Calculated properties

the (10-10) hexagonal YNi2Ga surface [P63/mmc, no. 194] (10.6 Å thin film) was studied in DFT (LDA) (remark: doubtful: it includes the strain energy of another functional's geometry), where its E_surf equals 2.18 J m⁻².
Within DFT (r2SCAN), the point defect Hf_V in cubic Y2V2O7 [Fd-3m, no. 227] (1/8 substitution) is found to have a near-Fermi-level density of states (DOS, window half-width ≈ 0.4 eV) of 0.179 states/eV per atom, a spin polarization P close to the Fermi level of 99.88 %, a total spin moment ms of the cell of 7 μ_B and a largest local spin magnetic moment μ_spin of 0.922 μ_B.
the (10-10) trigonal Zn2Al3 surface [P-3m1, no. 164] (9.7 Å thin film) was studied in hybrid DFT (HSE06) (remark: doubtful: it includes the strain energy of another functional's geometry), where its E_surf equals 0.93 J m⁻².
Within DFT (r2SCAN), the point defect Te_Cu in stannite CZGSe [I-42m, no. 121] (1/10 substitution) is found to have a ΔE_sub of 2.75 eV.
the (11-20) hexagonal Cu6InSn surface [P-6m2, no. 187] (5.4 Å thin film) was studied in DFT (r2SCAN), where its mean nearest-neighbour (NN) spacing equals 2.453 angstrom, its slab thickness d between the centres of the outermost atoms equals 4.167 angstrom and its closest atom–atom distance equals 2.404 angstrom.
Within DFT-PBEsol, the neutral point defect Pd_Ga (4-fold site) in orthorhombic SrPdAuGa2 [Cmme, no. 67] (30-atom simulation cell) is found to have a near-Fermi-level density of states (DOS, window half-width ≈ 0.4 eV) of 0.501 states/eV per atom.
the (1 0 1) tetragonal ScTa2Ga4 surface [I4/mmm, no. 139] (8.4 Å thin film) was studied in MACE-MPA-0 (machine-learned potential), where its E_surf equals 1.41 J m⁻².
Within DFT (r2SCAN), the (1 0 0) tetragonal Rh2In2Sn surface [P4/mbm, no. 127] (3.5 Å thin film) is found to have an E_surf of 1.28 J m⁻².
Within PBEsol+DMFT, rhombohedral Ti3GaO6 [R3, no. 146] is found to have a maximum dynamically screened moment of a d shell in the paramagnetic state of 0.580 μ_B, a largest instantaneous d-shell magnetic moment of 1.423 μ_B and an effective mass enhancement of 1.795.
Within DFT (r2SCAN), the neutral point defect V_Te (site 1 of 2) in rhombohedral Y8Bi3SbTe4 [R-3m, no. 166] (32-atom simulation cell) is found to have a mean outward displacement of first-shell atoms from the defect site of -0.048 angstrom and a maximum host-atom displacement of 0.063 angstrom.
Within hybrid DFT (HSE06), the point defect Hg_In (site 3 of 4) in triclinic In4Sn3O12 [P1, no. 1] (1/8 substitution) is found to have an a of 6.158 angstrom, a b-axis length of 6.297 angstrom, a lattice parameter c of 6.257 angstrom, a mean distance between the dopant and its 6 nearest neighbours of 2.266 angstrom and a volumetric strain based on volume per atom of 0.763 %.
Within hybrid DFT (HSE06), the point defect Te_As (site 5 of 5) in monoclinic In5Al3P3As5 [Pm, no. 6] (1/10 substitution) (remark: doubtful: it includes the strain energy of another functional's geometry) is found to have a ΔE_sub of 1.24 eV.
Within DFT (r2SCAN), tetragonal Fr3Sb [I4/mmm, no. 139] is found to have a cell volume per atom of 52.8 Å^3/atom.
trigonal Co3Pd2 [P3m1, no. 156] was studied in HISS (remark: doubtful: the cell isn't fully relaxed), where its near-Fermi-level density of states (DOS, window half-width ≈ 0.4 eV) equals 0.275 states/eV per atom, its spin polarization P close to the Fermi level equals -13.78 % and its largest local spin magnetic moment μ_spin equals 2.434 μ_B.
monoclinic As4TeS5 [Cm, no. 8] was studied in rev-vdW-DF2, where its cell volume per atom equals 22.5 Å^3/atom.
the (11-20) rhombohedral B2NP surface [R3m, no. 160] (4.4 Å thin film) was studied in PET-MAD-S 1.6 (machine-learned potential), where its E_surf equals 1.08 J m⁻².
NaSbS2 [C2/m] was studied in optB88-vdW (remark: doubtful), where its orientationally averaged effective hole mass (harmonic average) equals 0.793 m0.
hexagonal HfNbRh6 [P-6m2, no. 187] was studied in DFT (LDA), where its near-Fermi-level density of states (DOS, window half-width ≈ 0.4 eV) equals 0.849 states/eV per atom.
Within DFT (LDA), the point defect C_O in low cristobalite (silicon dioxide) (3.12% C substitution) is found to have a calculated ε(lowest unoccupied) − ε(highest occupied) of 1.685 eV.
Within SCAN+rVV10, the point defect As_S in monoclinic Ag2HgSiSSe3 [Cm, no. 8] (1/4 substitution) (remark: doubtful: it includes the strain energy of another functional's geometry) is found to have a ΔE_sub of 1.53 eV.
the (1 0 0) tetragonal CoAl3 surface [P42/mnm, no. 136] (15.5 Å thin film) was studied in DFT-PBEsol, where its E_surf equals 2.12 J m⁻².
A neutral Pb vacancy in La2PbI2 [P-3m1] (35-atom cell, from the pure elements) was studied in SevenNet-l3i5+D3(BJ) (machine-learned potential), where its defect formation enthalpy ΔHf equals 2.19 eV.
the (0 0 1) orthorhombic Ca3InGa surface [Cmcm, no. 63] (10.5 Å thin film) was studied in DFT (r2SCAN), where its near-Fermi-level density of states (DOS, window half-width ≈ 0.2 eV) equals 0.599 states/eV per atom.
Within DFT (r2SCAN), the neutral point defect H_i in orthorhombic AuNbS3 [Cmcm, no. 63] (30-atom supercell, elemental reference states) is found to have a defect formation enthalpy ΔHf of 0.75 eV.